hydroxylated (-111) surface of monoclinic HfO2 with 2.3 terminal and 2.3 bridging OH groups per nm², N atom (bonded to 2 C and Mo, and to Hf of the surface; one of 2 alike) of intact adsorbed Mo(NtBu)2(NMe2)2, coverage 0.57 per nm² | r2SCAN+rVV10 | smallest bonded N–C distance: 1.46 angstrom | longest N–C bond: 1.47 angstrom | d(N–Mo): 2.13 angstrom | bond length between adsorbate N and surface Hf: 2.48 angstrom | Δz above the uppermost heavy atom of the adsorbate-free surface: 0.7 angstrom
Be-doped 4H-SiC (P6₃mc, 3.0×10²¹ cm⁻³, 6.25% of C sites substituted), periodic array of neutral dopants, site beside 4 Si (quasi-cubic), at the undoped r2SCAN lattice, site symmetry 3m, no spin-orbit coupling | r2SCAN (remark: not checked against measurements; another form is close in energy, and other methods may prefer it) | minority-spin energy shift of the lowest split CBM component (doped minus undoped): -0.026 eV | spectral weight w of the lowest-lying sublevel of the minority-spin conduction-band edge: 46 % | change in energy with doping of the next-to-lowest level split from the bottom of the conduction band, for minority spin: 0.422 eV | spectral weight of the next-to-lowest minority-spin level formed by the splitting of the bottom of the conduction band: 27 % | minority-spin doping-induced shift of the third-lowest split conduction band edge level: 0.523 eV | spectral weight of the third-lowest component of the split conduction band edge, spin minority: 20 %
amorphous gallium zinc oxide with an atomic Ga:Zn ratio of 1:2, O atom (bonded to 3 Ga; 2.99 Å from the defect) at an O vacancy holding one H (charge +1; as H on metal; the missing O was bonded to 1 Ga and 2 Zn; nearest metals Ga at 1.8 Å, Zn at 1.9 Å, Zn at 2.6 Å, Zn at 3.4 Å and Ga at 3.4 Å) | HSE06 on r2SCAN geometries (remark: such values missed their lab check; a learned potential made the glass) | C_Q(¹⁷O): 6.02 MHz
Rh(CH2CHCH2)(CO)* → Rh(CO)* + CH2CHCH2* over RhAl(110) terminated by Al and Rh, AlCl precoverage 4.9 nm⁻², 1.01 nm² cell | optB88-vdW//rev-vdW-DF2 (remark: the same calculation in rev-vdW-DF2 missed its lab check on clean surfaces' barriers; an adsorbed state may be short-lived) | transition-state energy relative to the adsorbed reactant: 0.49 eV